{"compound": "bare TiN(100) + 8.4 O/nm²", "system": "recoil ejection of TiO from the surface, outward-normal kick to the whole TiO group incl. shared ligands, 5 Ti-N and 1 O-Ti bonds to the surface, Ti 1.80 Å below the highest atom, 0.71 nm² cell, 0 K, one trajectory, 13.85 eV recoil", "method": "r2SCAN molecular dynamics", "normal component of the TiO kinetic energy after 83.65 fs [eV]": 2.79, "normal component of the TiO kinetic energy after 104.53 fs [eV]": 1.91, "normal component of the TiO kinetic energy after 124.18 fs [eV]": 1.39, "normal component of the TiO kinetic energy after 152.25 fs [eV]": 0.95, "normal component of the TiO kinetic energy after 183.1 fs [eV]": 0.80}